DFT results

r²SCAN+rVV10 predicts that tetragonal In₄N₃ (P-4m2, #115) has a heat of formation of -0.08 eV per atom.
r²SCAN gives monoclinic Zr₂SiAsSe₂ (P2₁/m, #11) a heat of formation of -1.21 eV per atom.